DFT results

Ni1 Si2 (space group Fm-3m), one C atom captured by the Si monovacancy by PBEsol on rescaled r2SCAN geometries (remark: not checked against measurements) => log10 of the vacancies per host atom needed to trap half of the C (100 °C) -12.8, log10 of the vacancies per host atom needed to trap half of the C (400 °C) -7.0, log10 of the vacancies per host atom needed to trap half of the C (800 °C) -4.3
m-ZrO2, Ba at the Zr position (BaZr), charge -1, spin 1/2, about C1 symmetry, nucleus: Zr with 7 O at 1.99 to 2.36 Å, 2.29 Å from the atom with the most spin by PBEsol on HSE06 geometries (remark: this charge is never the stable one) => quadrupole coupling eQVzz/h of ⁹¹Zr -44.6 MHz, net spin on the atom (in its Voronoi cell) -0.010 electrons
cubic BAs (space group F-43m), interstitial H, net spin 1 μB at charge 0 and 0 μB at charge -1, in a metastable form at charge -1 by r2SCAN => mass-weighted displacement ΔQ between the charge states (0/-1) 1.49 amu^½ Å, largest displacement of an atom between the charge states (0/-1) 0.16 Å
hydrolytic cleavage of the Si-O linkage of Si(CH2OH)(OH)2-OSiH3 by H3O⁺(aq) (cluster model, low-k film or silane monolayer), with 3 extra explicit water molecules and 1 M etchant, via an associative route by LC-ωPBE-D3(BJ)/SMD//B3LYP-D4 (remark: this method missed its lab check; probably too high, as the hydronium must stay beside the bond) => Gibbs energy barrier at 25 °C (largest rise from the reactants or any minimum reached first) 81.5 kJ/mol, log10 of the Eyring rate per bond in s⁻¹ (25 °C, 1 mol/L of etchant) -1.5
bare Si(111) reconstructed 2×2 with adatoms and rest atoms, In atom (in CH3In; bonded to C, and to 2 Si of the surface) of reacted InMe3 (split into CH3In (on Si) and 2 × CH3 (on Si)), adsorbate coverage of 0.65 per nm² by HSE06 ΔSCF on r2SCAN+rVV10 geometries (remark: not checked against measurements; the real surface's full reconstruction is left out; other products may be lower) => core-level In 3d5/2 binding-energy shift (relative to In bonded to 3 C in gaseous InMe3) -1.91 eV
In-Zn-O in the amorphous phase (In:Zn at. ratio 2:1), O atom (bonded to 4 In; 3.76 Å from the defect) at an O vacancy (charge 0; the missing O was bonded to 3 In; nearest metals In at 1.9 Å, In at 2.0 Å, In at 2.5 Å, Zn at 3.0 Å and Zn at 3.1 Å) by LAK on r2SCAN geometries (remark: such values missed their lab check; a learned potential made the glass) => quadrupole coupling C_Q of ¹⁷O 2.55 MHz
gas-phase adduct of RuCl2(CO)2 with HI preceding oxidative addition to form RuHCl2I(CO)2, singlet spin state by ωB97X-D3(BJ) => I-H distance (bond that the reaction breaks) 1.62 Å, I-H Mayer bond order (bond that the reaction breaks) 0.95, Ru-I distance (bond that the reaction forms) 2.68 Å, Ru-I Mayer bond order (bond that the reaction forms) 0.53, Ru-H distance (bond that the reaction forms) 3.33 Å, Ru-H Mayer bond order (bond that the reaction forms) 0.00
H* on Al/Co-terminated CoAl(110) with 3.3 N(CH3)2* per nm², slab area 0.91 × 10⁻¹⁴ cm² per cell by RPBE//rev-vdW-DF2 (remark: the same calculation in rev-vdW-DF2 missed its lab check on clean surfaces) => formation energy (against H2(g)) -0.60 eV, change in adsorption energy from the clean surface (positive if weaker) 0.00 eV
the reaction CHCHCHC* → CCHCHC* + H* on Rh(100) by rev-vdW-DF2 (remark: this method missed its lab check) => activation barrier from the adsorbed reactant 0.32 eV
uncovered β-Mo2N (001) surface, ordered monolayer of the thiol C4H10S (R-SH → RS* + ½ H2, R = butyl), 5.54 × 10¹⁴ molecules/cm², 1 per cell by r2SCAN+rVV10 on rev-vdW-DF2 geometries (remark: this kind of calculation missed its lab check; r2SCAN+rVV10's magnetism here may be an artefact; such changes were mostly too negative) => change in work function on coating -1.30 eV
Si–Si bond rupture in aqueous medium with HF2⁻ as the etching species (silicon represented by the cluster Si(OH)3–SiH2SiH3), with 3 extra explicit water molecules and 1 M etchant, via an associative route by r2SCAN-D4/SMD//B3LYP-D4 (remark: this method missed its lab check; the change with temperature is unreliable) => log10 of the Eyring rate per bond in s⁻¹ (80 °C, 1 mol/L of etchant) 4.2
wurtzite BeO doped with 25% Zn on the cation sites, zero stress, one Be36Zn12O48 special quasirandom structure (SQS), single-domain by LDA (remark: not checked against measurements) => piezoelectric constant d33 2.7 pm/V, piezoelectric constant d31 -1.4 pm/V, piezoelectric constant d15 -2.4 pm/V, piezoelectric constant d33,f of a clamped film (along c) 1.80 pm/V